Crystal & System & Method & Remark & log10 of the equilibrium fractional coverage of the molecular (non-dissociated) precursor state at 250 °C, ignoring its reactions \\
\hline
amorphous SiO2 with 4.1 OH/nm² & H2O adsorbed on a full inhibitor layer of (dimethylamino)trimethylsilane (bound by SiMe3(NMe2) + H* → SiC3H9* + C2H7N; 2.8 per nm²), 1.45 nm² cell, gas at 10 Pa & transition-state theory on rev-vdW-DF2//r2SCAN+rVV10 & r2SCAN+rVV10 missed its lab check on layers' densities and losses; one patch of a glass that a learned potential made; the slab has a lower form & -6.9 \\